compound & system & functional & remark & unrelaxed charge transition level from E$_{VBM}$, -1 → -2 in the -1 geometry [eV] & unrelaxed charge transition level, energy below E$_{CBM}$, -1 → -2 in the -1 geometry [eV] & unrelaxed charge transition level from E$_{VBM}$, -2 → -1 in the -2 geometry [eV] & unrelaxed charge transition level, energy below E$_{CBM}$, -2 → -1 in the -2 geometry [eV] & unrelaxed charge transition level from E$_{VBM}$, -3 → -2 in the -3 geometry [eV] & unrelaxed charge transition level, energy below E$_{CBM}$, -3 → -2 in the -3 geometry [eV] \\
\hline
a-SiN$_{1.333}$ & Ir at the Si position, arithmetic mean over sites & HSE & this method missed its lab check in oxides; a learned potential made the glass & 3.76 & 0.45 & 1.92 & 2.29 & 2.47 & 1.75 \\